DFT results

Compound; Space group; Case; Theory; Remark; Result; experiment
orthorhombic Cu2Zn3 (010) surface; Fdd2; 9.2 Å film; HSEsol; -; density of states within about 0.2 eV of the Fermi energy 0.267 states/eV per atom; -
cubic TiTaMoRh (110) surface; F-43m; 6.6 Å film; HSEsol+SOC; -; density of states within about 0.2 eV of the Fermi energy 0.550 states/eV per atom; -
rock-salt InAs; Fm-3m; Hf_In defect, 1 in 16; r2SCAN; -; density of states within about 0.4 eV of the Fermi energy 0.472 states/eV per atom; -
trigonal Y3Sc2InN6; P-3m1; V_Y× defect (site 1 of 2), 48-atom cell; r2SCAN; doubtful: the moment doesn't fit the electron count, so bands are partly filled on this k-mesh; "total spin magnetic moment of the cell 2.144 μ_B; highest spin magnetic moment among all atomic sites 0.336 μ_B"; -
wolframite-type ScNbO4; P2/c; P substituting for O (next to 1 Nb and 2 Sc), 1 in 16; MACE-MPA-0 (machine-learned potential); -; substitution energy E_sub 7.06 eV; -
rhombohedral Al5P3AsSb; R3m; Te_P defect (site 2 of 3), 1 in 12; SOGGA; doubtful; "total spin magnetic moment of the cell 0.334 μ_B; highest spin magnetic moment among all atomic sites 0.005 μ_B"; -
cubic UB12 (001) surface; Fm-3m; 11.1 Å film; r2SCAN; -; work function 5.02 eV; UB12 (Fm-3m): work function = 2.96 eV (298 K)
tetragonal Hf2IrCo2 (101) surface; P4/mbm; 9.1 Å film; HSE06; doubtful; density of states within about 0.2 eV of the Fermi energy 0.463 states/eV per atom; -
chalcopyrite CuInS2; I-42d; Ge_Cu defect, 1 in 8; r2SCAN; -; "unit-cell edge length a 5.580 Å; length of lattice vector c 11.32 Å; ⟨d⟩ from the doped site to its 4 NNs 2.615 Å; relative change in volume per atom 3.885 %"; -
monoclinic Ba5SnS6 (010) surface; C2/m; 13.3 Å film; PET-OMat-S (machine-learned potential); -; surface energy per unit area 0.50 J/m2; -
orthorhombic perovskite KNbO3; -; Ca_K defect, 1 in 6; HSE06; -; "theoretical largest energy gap near the Fermi level 2.969 eV; theoretical HOMO-LUMO gap 0.000 eV"; -
hexagonal MnAu3; P6_3/mmc; -; LDA (VWN); not the ground state; net spin moment 1.07 μ_B/atom; -
monoclinic Ca2NbN3 (100) surface; C2/c; 9.2 Å film; LDA; -; surface energy per unit area 1.47 J/m2; -
ScVB4; -; (11-20) film, about 8 Å thick, with Ti for the outermost Sc; MS1; -; density of states within about 0.2 eV of the Fermi energy 0.449 states/eV per atom; -
monoclinic IrPtPd2Ge4; Pm; -; HSE06; -; heat of formation -0.57 eV/atom; -
tetragonal Mg4Pd3In; P4/mmm; V_In× defect, 32-atom cell, from the pure elements; rMS-RPBEl; doubtful: it includes the strain energy of another functional's geometry; defect formation energy 0.42 eV; -
orthorhombic Mg2Ag3In; Cmmm; Ga_In defect, 25% Ga; PBEsol; -; density of states within about 0.4 eV of the Fermi energy 0.258 states/eV per atom; -
monoclinic NaBaScSi2O7; P2_1/m; -; SCAN+rVV10; doubtful: it includes the strain energy of another functional's geometry; heat of formation -3.30 eV/atom; -
BiAlTe3; P21/m; (010) surface, 4.1 Å film; PBEsol; -; electron affinity 3.72 eV; -
tetragonal ScNbGe (001) surface; P4/nmm; 7.4 Å film; SCAN+rVV10; -; density of states within about 0.2 eV of the Fermi energy 0.781 states/eV per atom; -
monoclinic PtSn2 (001) surface; P2_1/c; 12.0 Å film; r2SCAN; -; density of states within about 0.2 eV of the Fermi energy 0.369 states/eV per atom; -
Mg2Al2S3Te2; P-3m1; sheet, 2 layers; rVV10; -; ionization energy 5.38 eV; -
tetragonal Hf5MoRu4; P4/mmm; -; vdW-DF-C09; doubtful: it includes the strain energy of another functional's geometry; heat of formation -0.63 eV/atom; -
orthorhombic Nb2CN; Cmc2_1; V_N× defect, 32-atom cell, from the pure elements; optPBE-vdW; doubtful: it includes the strain energy of another functional's geometry; defect formation energy 3.54 eV; -